First-principles data

## BaInSnZn (R3m, #160)
AM05 results
V/N: 29.4 A^3/atom